Calculated properties

The point defect Co_i in sapphire (Al2O3) (total spin moment of 2 μB in the +1 charge state and 1 μB in the 0 charge state) was studied in HISS (remark: one charge is never the lowest (negative U); a lower electronic state was found; such barriers missed their lab check, and real ones can be far lower), where its electron capture barrier E_b (classical, CCD, initial charge state q = +1) equals 0.21 eV and its non-radiative electron-capture barrier by Marcus theory, starting from charge state +1 equals 0.19 eV.
A C atom (bonded to 2 C and O, and to Si of the surface) of intact adsorbed acetylacetone (enol) on pristine C54 TiSi2(001) (adsorption density 0.64 nm⁻²) was studied in PBEsol ΔSCF on r2SCAN+rVV10 geometries (remark: its lab check passed, but had no case like this; the thin slab distorts; the surface is metastable, as it has a lower form), where its C 1s core-electron binding energy (CEBE) from E_F on a scale anchored to one measured line equals 286.17 eV.
An isolated 1.12 nm thick (112) slab of TaAs (space group I4_1md, no. 109) (10 atomic layers thick, inequivalent surfaces, Ta termination on top) was studied in PBEsol on rescaled r2SCAN geometries (remark: functionals differ widely on its moments), where its max. site magnetic moment equals 0.00 μ_B.
Within HSE06-D3(BJ)//r2SCAN+rVV10, the reaction MoO2Br2 → MoO2Br* + Br* on hydroxylated m-ZrO2(-111) surface (4.5 bridging OH/nm²) (in-plane cell area 1.33 nm²) (remark: not checked against measurements) is found to have a ΔE_r for forming the adsorbed products from the non-interacting reactants of -2.90 eV.
Within B2GP-PLYP-D3(BJ)//ωB97X-D3(BJ), the gas-phase dissociative ionization e⁻ + CrBr3 → CrBr2 + Br⁺ + 2 e⁻ (remark: not checked against measurements) is found to have a thermodynamic energy threshold E_thr at 0 K of 13.99 eV.
Within r2SCAN, a Ga atom (neighbours O at 1.84, 1.95, 1.97, 1.98 and 2.02 Å; nearest metal Ga at 2.82 Å; 2.48 Å from the defect) at an O vacancy (charge +2; the missing O was bonded to 1 In and 3 Ga; nearest metals In at 2.0 Å, Ga at 2.3 Å, Ga at 2.5 Å, Ga at 2.6 Å and Ga at 2.9 Å) in amorphous ternary oxide containing indium and gallium in a mole ratio of 1 to 1 (remark: such values missed their lab check; a learned potential made the glass) is found to have a nuclear quadrupole coupling constant C_Q of ⁷¹Ga of 25.4 MHz and a quadrupole asymmetry parameter η of 0.68.
Within scalar-relativistic LDA, the isolated neutral Na–Ir diatomic system (lowest-energy electronic solution found, vs. two non-interacting atoms) (remark: not checked against measurements) is found to have an interaction energy ΔE_int at 0.6 Å of 677.8 eV, an interaction energy ΔE_int at 0.7 Å of 394.5 eV and an interaction energy ΔE_int at 0.8 Å of 240.7 eV.
A nearest-neighbor Si_Ge–As_Ge pair in diamond-cubic Ge (space group Fd-3m, no. 227) (at the measured lattice, charge +1, atom: Ge with 3 Ge at 2.45 to 2.46 Å and 1 As at 2.50 Å, 2.5 Å from the defect) was studied in PBEsol ΔSCF on r2SCAN geometries (remark: such values missed their lab check; one k-point can split like atoms by about 0.3 eV; less sure, as charge may have moved towards the hole), where its Ge 2p XPS chemical shift relative to the defect-free host equals 0.50 eV.
the gas-phase electron-impact dissociative ionization CHF2CHF + e⁻ → H⁺ + C2HF3 + 2e⁻ (parent molecule: 1,2,2-trifluoroethyl radical) was studied in r2SCAN-D4//ωB97X-D3(BJ) (remark: not checked against measurements), where its thermodynamic energy threshold E_thr at 0 K equals 15.57 eV.
Within PBEsol, O diffusion along the (11-22)[1-100] symmetric tilt grain boundary in hcp Ru (remark: the same calculation in r2SCAN missed its lab check) is found to have a relative energy of substitutional O, referenced to the most stable O state there of 0.47 eV and an energy of interstitial O above the most favourable O configuration there of 0.00 eV.
a free-standing HfO2 slab (parent phase: monoclinic P21/c, orientation: (111), cation layers: 3) (bare surfaces) was studied in LDA on r2SCAN+rVV10 geometries (remark: not checked against measurements), where its E_surf (mean of both faces) equals 1.63 J m-2, its total energy relative to the bulk m-phase (P21/c) equals 822.1 meV per cation and its absolute difference in E_vac between the top and bottom surfaces equals 0.00 eV.
Within r2SCAN-D4/SMD//B3LYP-D4 with 12 explicit outer waters, the ligand substitution [Hf(OH)2(H2O)6]²⁺ + C4H6O6 ⇄ [Hf(C4H4O6)(H2O)6]²⁺ + 2 H2O in aqueous medium (ligand, in any protonation state: L-tartrate) (remark: not checked against measurements, and ωB97M-V/SMD's mean absolute error on binding constants is 1.8 log units) is found to have a decimal logarithm of the equilibrium constant K at 25 °C of 7.5.
An inhibitor layer of ethanol (bound by EtOH → C2H5O* + ½ H2) on bare Mo(110) (1.54 nm² cell) was studied in r2SCAN+rVV10 (remark: this method missed its lab check on layers' densities and losses), where its incremental reaction energy per molecule from 0 to 0.7 molecules per nm² equals -2.02 eV, its incremental reaction energy per molecule from 0.7 to 1.3 molecules per nm² equals -1.90 eV, its incremental reaction energy per molecule from 1.3 to 2.6 molecules per nm² equals -1.97 eV, its incremental reaction energy per molecule from 2.6 to 3.3 molecules per nm² equals -1.86 eV, its incremental reaction energy per molecule from 3.3 to 4.6 molecules per nm² equals -1.76 eV and its incremental reaction energy per molecule from 4.6 to 5.2 molecules per nm² equals -1.20 eV.
Within PBE0-D3(BJ), the gas-phase reaction tmeda → CH3N(CH3)CHCH2 + HN(CH3)2 (tmeda: tetramethylethylenediamine) (remark: the same calculation in ωB97M-V missed its lab check on main-group barriers) is found to have an enthalpy of activation at 298 K for a single step of 252.9 kJ mol⁻¹ and a single-step activation entropy at 298 K and 1 bar of 8 J/(mol K).
Within r2SCAN, Mn at the Σ7 (111) twist grain boundary in fcc Cu (sitting substitutionally on Cu positions, solute excess counted as 2.58 solute atoms per nm²) (remark: the solute changed the boundary's structure) is found to have a shortest Mn-Cu contact of 2.47 Å, a Q_Bader of solute Mn of 0.70 e, a solute-induced expansion normal to the boundary (relative to the clean boundary) of 0.04 Å and a magnetic moment at the Mn solute site of 3.89 μ_B.
Within PBEsol + transition-state theory with r2SCAN vibrations, Os-Al divacancy in Os2Al3 (space group I4/mmm) (remark: the same calculation in r2SCAN missed its lab check on diffusion in compounds; a lower path may exist; uses lower magnetic states in which it wasn't relaxed; an unusually small prefactor, for which the harmonic approximation is untested) is found to have a log10 of the defect diffusion coefficient along the c axis in cm²/s at 300 °C of -35.8.